crystal; symmetry; case; method; remark; A_iso(⁶⁹Ga) [MHz]; ⁶⁹Ga anisotropic hyperfine parameter b (A∥ = a + 2b) [MHz]
wurtzite GaN; P63mc; interstitial Ti, charge +2, spin 1, about C3v symmetry, nucleus: Ga with 4 N at 1.82 to 2.12 Å and 1 Ti at 2.34 Å, 2.34 Å from the atom with the most spin, mean of 3 alike; HSE06; the isotropic part lacks core polarization; 29.8; 7.83